Formula, System, Theory, Remark, Result
RhCl(CO)2* → Rh(CO)2* + Cl* on Rh(211) already carrying 7.5 × 10¹⁴ NH/cm², 1.07 nm² surface supercell, harmonic transition-state theory on r²SCAN+rVV10//rev-vdW-DF2, "the same calculation in rev-vdW-DF2 missed its lab check on clean surfaces' barriers; the layer rearranges into a higher form than its reference, and a lower one may exist; an adsorbed state may be short-lived; the slab's lower magnetic state isn't used; may be too fast, as any rise to the separated fragments isn't counted", log10 k_fwd (s⁻¹) at 200 °C 12.5; log10 k_fwd (s⁻¹) at 300 °C 12.5; log10 k_fwd (s⁻¹) at 400 °C 12.5
reaction Ir(Me-amd)(CO)2* → Ir(CO)2* + Me-amd* on Ir(111) precovered with 1.9 Me-amd per nm², "1.61 nm² cell, Me-amd: N,N'-dimethylacetamidinate", harmonic transition-state theory on optB88-vdW//rev-vdW-DF2, "the same calculation in rev-vdW-DF2 missed its lab check on clean surfaces' barriers; DFT didn't follow the whole path; may be too fast, as any rise to the separated fragments isn't counted", "log10 k_fwd (s⁻¹) at 200 °C 11.4; log10 k_fwd (s⁻¹) at 300 °C 11.9; log10 k_fwd (s⁻¹) at 400 °C 12.2; log10 γ (reaction probability per gas-phase collision with the surface, no blocking by the layer, 300 °C) 0.0"
the reaction Ru(hfac)* + H* → Ru* + Hhfac* on Ru(0001), "Hhfac: hexafluoroacetylacetone (enol), hfac: hexafluoroacetylacetonate", harmonic transition-state theory on RPBE//rev-vdW-DF2, "the barrier may be far too high, as the path may not begin at the reactant's lowest pose; an earlier saddle may be higher", "log10 of the forward reaction rate per site in s⁻¹ at unit coverages and 200 °C -0.7; log10 of the forward reaction rate per site in s⁻¹ at unit coverages and 300 °C 1.8; log10 of the forward reaction rate per site in s⁻¹ at unit coverages and 400 °C 3.6; common logarithm of the rate constant of the back reaction in s⁻¹ per site, at 300 °C and unit coverages 4.3"